DFT results

Formula	Space group	System	Functional	Remark	Result
Ca2LaCu	P4mm	(110) surface, 10.2 Å film	GGA-PBEsol	-	density of states within about 0.2 eV of the Fermi level 1.214 states/eV per atom
tetragonal NiPt₄Co₃	I4/mmm	-	MACE-MPA-0 (machine-learned potential)	-	bulk modulus 233 GPa
Ba2Sr7	P-3m1	neutral Ba interstitial, 36-atom cell, Ba-rich	DFT-LDA	doubtful: it includes the strain energy of another functional's geometry	formation energy 1.82 eV
cubic In₂Ge	Fm-3m	-	WC	doubtful	density of states within about 0.2 eV of the Fermi level 0.231 states/eV per atom
La2Ni3IrSn4	P-4m2	neutral Sn vacancy (site 1 of 3), 30-atom cell	HSE06 hybrid DFT	-	density of states within about 0.4 eV of the Fermi level 0.550 states/eV per atom
titanium trialuminide (TiAl₃)	-	slab model of the (111) surface, approx. thickness 9 Å, Rh instead of the outermost Al	v2-sregTM	-	density of states within about 0.2 eV of the Fermi level 0.754 states/eV per atom
hexagonal ordered Ta₀.₅Nb₁.₅CN	P-6m2	neutral missing niobium atom (VNb) (next to 3 C and 3 N), 32-atom supercell, referenced to the pure elements	mBEEF	doubtful: it includes the strain energy of another functional's geometry	formation energy 3.20 eV
orthorhombic C₃N	Cmmm	phosphorus on the carbon site (PC) (site 2 of 2), 1/24 substitution	r2SCAN+D3(BJ)	-	calculated gap between filled and empty levels 0.000 eV
(010) monoclinic ordered Mg₀.₂₅Cd₀.₇₅S₀.₇₅Se₀.₂₅ surface	Cm	8.3 Å thick	HSE06 hybrid DFT	-	mean distance to the nearest neighbour 2.467 Å; distance between the film's outermost nuclei 6.948 Å; shortest distance between two atoms 2.380 Å
RuIr3	R-3m	(11-20) surface, 4.0 Å film	PET-OMat-S (machine-learned potential)	-	surface energy 2.83 J/m2
(100) tetragonal ordered Cs₀.₅Rb₀.₅BrF surface	I4mm	4.2 Å thick	HSEsol+SOC	-	calculated band gap 3.75 eV
triclinic Sn₃TeSeS₂	P-1	-	GGA-PBEsol	-	volume 27.2 Å³/atom
BiInO3	Pna21	(010) surface, 11.3 Å film	r2SCAN meta-GGA	-	ionization energy 5.82 eV
monoclinic PtRb₂As₂	C2/c	neutral platinum self-interstitial (Ptᵢ), 30-atom supercell, referenced to the pure elements	PET-OMat-S (machine-learned potential)	-	formation energy 0.45 eV
tetragonal Al₂Co₂RhIrMn₂	P-4m2	indium on the iridium site (InIr), 1/4 substitution	r2SCAN+rVV10	-	substitution energy 1.71 eV
ordered Hf₀.₇₅Ti₀.₂₅P	-	slab model of the (11-20) surface, approx. thickness 7 Å, As instead of the outermost P	HSE06 hybrid DFT	-	density of states within about 0.2 eV of the Fermi level 0.424 states/eV per atom